| Compound | Case | Method | Remark | Result |
|---|---|---|---|---|
| the aqueous conversion of [Ru(C2H5O7P2)(H2O)4] (octahedral, doublet, ligand bound by 2 phosphoryl O, protonated at alcohol O and phosphoryl O) to [Ru(C2H6O7P2)(OH)(H2O)3] (octahedral, doublet, ligand bound by 2 phosphoryl O, protonated at alcohol O and phosphoryl O ×2) | balanced by liquid water; ligand, in any protonation state: 1-hydroxyethane-1,1-diphosphonate | ωB97M-V/SMD//B3LYP-D4 with no outer waters | not checked against measurements | ΔG° at 25 °C 2.8 kJ/mol |
| Si(100)-(2×1), with one H on each dimer atom | band of the antisymmetric C-H stretch of CH3 bonded to N (the lower in wavenumber of 2 such; 5 modes per cell) at the reacting site after the step Si-H* + Hf(NEtMe)4 → Si-Hf(NEtMe)3* + HNEtMe, 1.2 nm² cell | rev-vdW-DF2 | the product may have lower forms | harmonic band position averaged over modes with intensities as weights 2916 cm⁻¹ |
| polar orthorhombic (Pca21) HfO2 with Ca on 3.12% of the cation sites and compensating vacancies on 1.56% of the O sites | (111) film at +3% biaxial strain, one quasi-random Hf31CaO63 cell, uniform polarization reversal with oxygen crossing the cation planes, through Pbcm | HSE06 on r²SCAN+rVV10 geometries | not checked against measurements | ferroelectric switching barrier 196.5 meV per formula unit |
| the gas-phase dissociation SiH2ClBr → SiH2Cl + Br | - | CCSD(T)//ωB97X-D3(BJ) | not checked against measurements | bond dissociation energy D_0 3.96 eV |
| near-interface trivalent silicon (two Si back bonds, one O back bond), HfO2/SiO2 bilayer on Si(001) | 0.5 Å into the Si from interface 4, the lower (001) face of Si against SiO2, total charge 0, reaction: Si-H + H2O → Si-OH + H2 | RPBE + transition-state theory with a kT/h prefactor | one path at one site in one model; more than one step, with one saddle converged; not checked against measurements | log10 of the forward rate constant (s⁻¹) from the ZPE-corrected barrier at 125 °C -13.8; log10 of the forward rate constant (s⁻¹) from the ZPE-corrected barrier at 400 °C -2.7 |
| the gas-phase reaction AsMe3 + NH3 → AsMe2(NH2) + CH4 | - | PBE0-D3(BJ) | - | modulus of the imaginary harmonic frequency of the transition structure 404 cm⁻¹; TS N-H bond distance (cleaving bond) 1.069 Å; TS As-C bond distance (cleaving bond) 2.547 Å; RTS(C-H) for bond formation 1.804 Å; RTS(As-N) for bond formation 2.048 Å |
| the aqueous cleavage of the Si-H bond of Si(GeH3)(OH)2-H (a cluster model of SiGe) by HF | 3 further explicit waters, etchant at 1 mol/L, associative path | PBE0-D3(BJ)/SMD//B3LYP-D4 | this method missed its lab check | ΔGRC relative to isolated reactants (T = 25 °C) 15.4 kJ/mol; G_rel of the 1st TS (Si–F formation with 2-fold H transfer, 25 °C, separated reactants as reference) 49.9 kJ/mol; ΔGIM relative to the sum of the isolated reactants (adduct intermediate, T = 25 °C) 45.8 kJ/mol; ΔG‡ of TS2 (Si–H scission with H transfer, 25 °C) measured from the separated reactants 60.9 kJ/mol; ΔGPC relative to isolated reactants (T = 25 °C) -81.5 kJ/mol |
| Mo(110) (clean surface) | C atom (bonded to 2 H, C and S) of intact adsorbed EtSH, 0.89 nm⁻² coverage | RPBE ΔSCF on r²SCAN+rVV10 geometries | its lab check passed, but had no case like this; at best metastable, as a reacted form is lower | C 1s BE (vs. EF, one-point calibration to experiment) 285.14 eV |
| bare Cu(111) | ordered monolayer of the carboxylic acid C7HF5O2 (R-COOH → RCOO* + ½ H2, R = pentafluorophenyl), 2.6 molecules per nm², 1 per cell | BEEF-vdW on rev-vdW-DF2 geometries | this kind of calculation missed its lab check; such changes were mostly too negative | work function change upon coating 0.40 eV |
| isolated neutral Mn–Ru diatomic system | lowest electronic state found, interaction energy divided by the bare nuclear Coulomb repulsion | scalar-relativistic r²SCAN | not checked against measurements | interatomic screening function at 0.6 Å separation 0.0373; interatomic screening function at 0.7 Å separation 0.0235; interatomic screening function at 0.8 Å separation 0.0150; interatomic screening function at 0.9 Å separation 0.00974; interatomic screening function at 1 Å separation 0.00634; interatomic screening function at 1.1 Å separation 0.00407 |
| gas-phase dissociative electron attachment e⁻ + ZrCp2Cl → ZrCpCl⁻ + Cp | - | r²SCAN-D4//ωB97X-D3(BJ) | not checked against measurements; a ground state's spin is unsure | thermochemical threshold at 0 K 3.38 eV |
| amorphous HfO2 with 6.7 OH per nm² | reaction O-H* + HfCp(NMe2)3 → O-Hf(C5H5)(NMe2)2* + HNMe2 (HfCp(NMe2)3 = (cyclopentadienyl)tris(dimethylamido)hafnium) at a full inhibitor layer of bis(dimethylamino)dimethylsilane (bound by SiMe2(NMe2)2 + H* → SiC4H12N* + C2H7N; 1.7 per nm²), 1.19 nm² cell, gas at 10 Pa | transition-state theory on r²SCAN+rVV10 | not checked against measurements; a product has no bond to the surface, and might desorb; a surface atom is drawn up, over an unknown barrier; one patch of a glass that a learned potential made; with estimated vibrations | log10(net TOF / s⁻¹) at 150 °C, without competing reactions -20.4; log10(net TOF / s⁻¹) at 250 °C, without competing reactions -17.8; log10(net TOF / s⁻¹) at 350 °C, without competing reactions -16.1 |